Calculated properties

PBEsol predicts that KSe [P63/mmc, hexagonal] has a maximum zone-centre vibrational frequency of the computational cell of 252.4 cm-1.
LDA predicts that PbCdSn2Te4 [Pmmm, orthorhombic] has a maximum zone-centre vibrational frequency of the computational cell of 118.4 cm-1.
PBEsol predicts that Mg2MoO5 [Cmcm, orthorhombic] has a maximum zone-centre vibrational frequency of the computational cell of 841.7 cm-1.
PBEsol predicts that AlGa3Sb4 [P-43m, cubic] has a maximum zone-centre vibrational frequency of the computational cell of 312.3 cm-1 and a mixing energy relative to GaSb and AlSb in the F-43m structure of 3.061 meV per atom.
PET-OMat-S (machine-learned potential) gives BaLaNaS3 [Cmcm, orthorhombic] a maximum zone-centre vibrational frequency of the computational cell of 292.2 cm-1.
PBEsol gives HgSiSe [Pmn21, orthorhombic] a maximum zone-centre vibrational frequency of the computational cell of 296.3 cm-1.
r²SCAN gives K2ThSnSeS3 [Pm] a maximum zone-centre vibrational frequency of the computational cell of 276.5 cm-1 and a mixing energy relative to K2ThSnSe4 and K2ThSnS4 in the P2/m structure of 9.227 meV per atom.
PET-OMAD-S (machine-learned potential) predicts that Ta5W [Cmmm] has a maximum zone-centre vibrational frequency of the computational cell of 181.7 cm-1.
r2SCAN+rVV10 gives 2H-WTe2 [P63/mmc, hexagonal] a maximum zone-centre vibrational frequency of the computational cell of 247.1 cm-1.
PET-MAD-S 1.6 (machine-learned potential) predicts that LiRh2Si [Immm] has a maximum zone-centre vibrational frequency of the computational cell of 503.6 cm-1.
MACE-MPA-0 (machine-learned potential) predicts that FeNi3 [P4/mmm, tetragonal] (constrained to the FePt3 lattice) has a maximum zone-centre vibrational frequency of the computational cell of 125.1 cm-1.
PBEsol gives MgIn2O4 [P21/m, monoclinic] a maximum zone-centre vibrational frequency of the computational cell of 669.2 cm-1.